Computed values

HSE06 on r2SCAN geometries predicts that an O atom (bonded to 2 Ga and 1 Zn; 4.00 Å from the defect) at interstitial H (charge -1; as a hydroxyl; nearest metals Zn at 2.4 Å, Zn at 2.5 Å, Zn at 2.6 Å, Zn at 2.8 Å and Ga at 2.8 Å) in amorphous ternary oxide containing gallium and zinc in a mole ratio of 2 to 1 (remark: such values missed their lab check; a learned potential made the glass; metals trap two of the electrons, and in HSE06 such forms are almost never as stable as charge +1; includes a lasting rearrangement of the glass) has a ¹⁷O quadrupolar coupling constant C_Q of 5.52 MHz.
LAK on r2SCAN geometries gives an O atom (bonded to 3 Ga; 3.74 Å from the defect) at interstitial H (charge +1; as a hydroxyl; nearest metals Ga at 2.5 Å, Ga at 2.5 Å, Ga at 2.7 Å, Ga at 2.8 Å and Ga at 3.1 Å) in amorphous In-Ga oxide (In:Ga = 1:5) (remark: such values missed their lab check; a learned potential made the glass) a ¹⁷O quadrupolar coupling constant C_Q of 5.58 MHz.
rev-vdW-DF2 predicts that the reaction Al(N(CH3)2)2Cl* → Al(N(CH3)2)2* + Cl* on Al/Sc-terminated Al3Sc(111) (remark: this method puts whole depositions too far uphill) has a reaction energy at infinite separation of the adsorbed species of 0.07 eV.
GGA-PBEsol gives off-center O on the Pd site in PdAl [P2_13, no. 198] (remark: not checked against measurements) a defect formation energy relative to the lowest-energy O site at the Pd-rich limit where a native defect becomes spontaneous of 0.70 eV, a defect formation energy relative to the lowest-energy O site at the Al-rich limit where a native defect becomes spontaneous of 0.00 eV and a formation energy relative to the most stable O site, at the midpoint of the chemical potential range of 0.00 eV.
LAK on r2SCAN geometries gives an O atom (neighbours In at 2.13 Å (which has 5 O), In at 2.17 Å (3 O), In at 2.24 Å (5 O), In at 2.62 Å (6 O); 2.59 Å from the defect) at an O vacancy holding one H (charge 0; as H on metal; the missing O was bonded to 2 In and 1 Zn; nearest metals Zn at 1.9 Å, In at 2.2 Å, In at 2.2 Å, In at 3.2 Å and Zn at 3.2 Å) in reduced-density amorphous InGaZnO4 (ρ = 5.53 g cm⁻³) (remark: a learned potential made the glass; it may ionize in a larger cell; this form is never the stable one in HSE06) a s-channel spin population in the atom's projector augmented-wave sphere of 0.005 electrons and a p-projected spin density integrated over the atomic PAW sphere of 0.052 electrons.
HSE06-D3//r2SCAN+rVV10 gives EtI adsorbed on dried amorphous SiO2, with strained, exposed Si and 1.4 free OH per nm² (coverage 0.69 per nm², intact) (remark: the same calculation in r2SCAN+rVV10 missed its lab check; one small patch, and a learned potential made the glass; the surface is metastable, as it has a lower form) an electronic adsorption energy ΔE_ads, exothermic negative of -0.75 eV.
r²SCAN gives the vacancy-oxygen pair (V_Ga–O_N) in gallium nitride (GaN) (in its lowest form at each charge) (remark: the spin is unsure; not checked against measurements) a lowest principal elastic dipole moment at charge 0 (positive sign: defect expands the lattice) of -0.4 eV, an intermediate principal elastic dipole component, charge 0 (sign convention: positive = expansive) of 0.3 eV and a maximum eigenvalue of the elastic dipole tensor Pij for q = 0 (positive = expansive) of 5.2 eV.
rev-vdW-DF2 gives *CH3CH(CH)NC(CH3)NCH(CH)CH3 + *O → *CH3CH(C)NC(CH3)NCH(CH)CH3 + *OH on Co(0001) (remark: this method missed its lab check) an activation energy relative to the separately adsorbed reactants of 1.38 eV.
r2SCAN+rVV10//rev-vdW-DF2 gives the reaction Mo(Cp)* → Mo* + (Cp)* on Mo/N-terminated β-Mo2N(001) (remark: this method puts whole depositions too far uphill) a reaction energy at infinite separation of the adsorbed species of 1.05 eV.
transition-state theory on RPBE//r2SCAN+rVV10 gives the reaction Ga(CH3)3(g) + H* → Ga(CH3)2* + CH4(g) (exchange with a surface group; the molecule's C atom bonds to the surface group's H atom, and the rest of the molecule stays on the surface) at a surface P atom on GaP(001) 2×2 surface under H coverage (one H on each dimer, 1.18 nm² cell) (remark: not checked against measurements) a log10 of the rate in s⁻¹ per unoccupied site for gas-phase reactant at 1 Torr crossing the barrier at 400 °C of -8.6, a log10 of the rate in s⁻¹ per unoccupied site for gas-phase reactant at 1 Torr crossing the barrier at 550 °C of -7.0 and a log10 of the rate in s⁻¹ per unoccupied site for gas-phase reactant at 1 Torr crossing the barrier at 700 °C of -5.8.
r2SCAN+rVV10 predicts that the reaction Hf(NMe2)4 → HfC8H24N4(H2)* (in which the surface's O-H bond parts, with what it took from the surface in brackets; Hf(NMe2)4 = tetrakis(dimethylamido)hafnium) at a full inhibitor layer of (dimethylamino)trimethylsilane (bound by SiMe3(NMe2) + H* → SiC3H9* + C2H7N; 2.7 per nm²), less one molecule per cell, on W native oxide, modeled as a-WO3 with 4.1 OH/nm² (1.46 nm² cell) (remark: not checked against measurements; an unconfirmed saddle; one patch of a glass that a learned potential made) has an apparent activation energy relative to the separated reactants of -0.06 eV and an ETS − EIS, with the adsorbed state as initial state (IS) of 0.70 eV.
r²SCAN gives a substitutional nitrogen impurity (N_O) in an amorphous oxide of Ga and Zn in the atomic ratio 1:5 (at an O site originally bonded to Ga at 1.80 Å, Ga at 1.82 Å, Zn at 1.96 Å) (remark: a learned potential made the glass; not checked against measurements, and a related check on crystals missed; one site in one model) an energy change on filling the oxygen vacancy from ½N2 (charge 0 before and -1 after, Fermi level at the conduction band edge, negative if favourable) of 0.46 eV and an energy change on filling the oxygen vacancy from ½N2 (charge +2 before and -1 after, Fermi level at the conduction band edge, negative if favourable) of -0.53 eV.
r²SCAN predicts that an In atom (bonded to 5 O; 3.04 Å from the defect) at an O vacancy holding one H (charge -1; as H on metal; the missing O was bonded to 1 In and 2 Ga; nearest metals Ga at 1.8 Å, In at 2.1 Å, Ga at 2.7 Å, In at 3.2 Å and Zn at 3.3 Å) in In-Ga-Zn oxide (amorphous, 2:1:1 metal atomic ratio) (remark: such values missed their lab check, which had only other elements; a learned potential made the glass; it may ionize in a larger cell; metals trap two of the electrons, and in HSE06 such forms are almost never as stable as charge +1; includes a lasting rearrangement of the glass) has a QCC C_Q for In-115 of 231 MHz and a quadrupolar asymmetry parameter ηQ of 0.55.
LDA predicts that rutile TiO2 with 1 Al for Ti and 1 Ta for Ti in 8 formula units (lowest arrangement found, stress-free, space group Cm) (remark: not checked against measurements) has a calculated E_gap of 1.94 eV.
DD-PBE0 gives hydrogen interstitial defect in a-In-Ga-O, In/Ga = 1/2 (180-atom sample no. 2) (remark: a learned potential made the glass; not checked against measurements) a thermodynamic transition level (+1/-1) below EC (most favorable site per charge state, only hydride configurations at q = -1) of -0.34 eV and an energy of the conduction band minimum relative to the (+1/-1) transition level, between each charge state's most favourable site of 0.11 eV.
optB88-vdW//r2SCAN+rVV10 predicts that tris(tert-butoxy)(hydroxy)silane adsorbed on clean Ru(0001) surface (1.01 nm² cell) (remark: not checked against measurements; crowded by its periodic images) has a molecular E_ads, negative for exothermic adsorption of -1.70 eV.
transition-state theory on optB88-vdW//r2SCAN+rVV10 (no better than guessing on published processes) gives the initial uptake of TiCl4 with no inhibitor on Cu2O(100) at a bridging OH coverage of 5.6 nm⁻² (a proxy for the native oxide on Cu) versus amorphous TiO2 at a surface OH coverage of 4.1 nm⁻² (precursor at 10 Pa) (remark: r2SCAN+rVV10 missed its lab check on sticking probabilities; first steps on ideal surfaces, not a film's selectivity; one patch of a glass that a learned potential made; this approach missed its lab check on selectivity; uptake on TiO2 may be too high) a decimal log of the ratio of uptake rates on oxidized Cu and on TiO2 at 150 °C of 0.0, a decimal log of the ratio of uptake rates on oxidized Cu and on TiO2 at 250 °C of 0.0 and a decimal log of the ratio of uptake rates on oxidized Cu and on TiO2 at 350 °C of -0.2.
r2SCAN+rVV10 predicts that the reaction Si-OH + H2 → Si-H + H2O of one molecule with one Si-OH bond in SiO2 glass with six Si atoms per OH group (represented by Si36O75H6) (at one 1.62 Å bond picked as typical, with the attacked Si bonded to 4 O, and the leaving O to 1 H and 1 Si at an angle of 124° to the bond, with the molecule beside it, before it reacts) (remark: the glass is a bond-switching model) has a Si···O separation of the attacked centre and the leaving atom of 1.62 Å, a distance between the attacked Si and the attacking H of the molecule of 4.06 Å, a r(attacking H···transferred H) of 0.74 Å and a distance between the leaving O and the transferred H of 2.36 Å.
r2SCAN+rVV10 + harmonic transition-state theory on rescaled rev-vdW-DF2 geometries and vibrations gives outward diffusion of N at the Al-terminated Al3Ta(110) surface (1.4 N atoms/nm², from its most stable site 2.15 to 4.3 Å deep to that up to 2.15 Å deep) (remark: not checked against measurements) a common logarithm of the first-order rate constant (s⁻¹) at 200 °C of 0.3, a common logarithm of the first-order rate constant (s⁻¹) at 300 °C of 2.5 and a common logarithm of the first-order rate constant (s⁻¹) at 400 °C of 4.0.
rev-vdW-DF2//r2SCAN+rVV10 gives AlMe3 adsorbed on fluorinated rutile SnO2(110), with 4.7 terminal F and 4.7 bridging F per nm² (coverage 0.78 per nm², reacted: its Al on 2 F, rearranged, and in the adsorbate 1 Al-C bond opened and 1 C-C bond formed) (remark: not checked against measurements; electrons probably enter the slab's conduction band, so it's sensitive to the cell and method; depends on the slab's thickness) a reactive adsorption energy (against half a free Al2Me6 molecule) of -3.93 eV.
RPBE//r2SCAN+rVV10 gives the reaction 1/2 H2(g) → H(surface) on initially clean Si(111)-(2×2) adatom–rest-atom surface after adsorption of 15.6 H atoms per nm² (1.53 nm² cell) (remark: r2SCAN+rVV10 missed its lab check on metals; a rebuilt layer, which a real surface needn't reach) a coverage-averaged reaction energy, 0 → this coverage of -0.37 eV and an average reaction energy from 11.7 per nm² to this coverage of 0.22 eV.
r2SCAN + Boltzmann transport with a constant relaxation time gives CsCl-type ruthenium monosilicide (r2SCAN structure) (remark: this method missed its lab check on Hall coefficients for a constant mean free path; the mean Hall coefficient's sign depends on the scattering that is assumed) a weak-field ordinary Hall coefficient at 295 K of -1.28 ×10⁻¹⁰ m³/C.
GGA-PBEsol gives a cobalt-for-carbon substitution (Co_C) in 3C-silicon carbide [F-43m, no. 216] (charge +1, Co relaxed off the site, like an interstitial beside a vacancy) (remark: from a small supercell, whose images affect the defect strongly; rough, as a distortion around the defect is nearly unstable) a Co self-force constant along the softest principal axis of 7.9 eV/Å², an on-site force constant of Co along the intermediate principal axis of 21.8 eV/Å² and a Co self-force constant along the stiffest principal axis of 21.8 eV/Å².
TASK on r2SCAN geometries gives Si (Fd-3m) with B on 0.781% of the Si sites (3.9×10²⁰ cm⁻³) (periodic array of neutral dopants, at the undoped r2SCAN lattice, no spin-orbit coupling) (remark: the same calculation in HSE06 missed its lab check) an optical effective mass m*_opt (undoped host, rigid bands, same hole concentration) of 0.313 m₀ and an unscreened plasma frequency ħω_p (rigid-band model of the undoped host, same hole density) of 1.31 eV.